DFT results

Compound	System	Method	Remark	Formation energy relative to NH3(g) and H2(g) [eV]
NH2 adsorbed on Ru(0001) precovered with 0.6 cymene per nm²	1.59 nm² cell, cymene: p-cymene	optB88-vdW//rev-vdW-DF2	the same calculation in rev-vdW-DF2 missed its lab check on clean surfaces	-0.68